| Crystal | Space group | Method | Electronic density of states N(EF) with SO coupling [per eV per atom] |
|---|---|---|---|
| Ba2Pt4InSn | P-3m1 | DFT (r2SCAN) | 0.43 |